{"formula": "Y2InGaN4", "sg": "Amm2", "xc": "optB88-vdW", "formation energy [eV per atom]": -1.10}
{"formula": "cubic K2LiAlF6", "sg": "#225", "xc": "revTPSS", "theoretical smallest direct gap [eV]": 8.144}
{"formula": "BeMgZn2S4", "sg": "#111", "case": "(100)-plane biaxial strain: -1.5%, cell clamped out of plane", "xc": "PBEsol", "remark": "without LO-TO splitting", "highest zone-center phonon [cm⁻¹]": 526}
{"formula": "Ti6IrBi", "sg": "#200", "case": "+0.5% equibiaxial strain in (001)", "xc": "vdW-DF", "theoretical band gap [eV]": 0.00}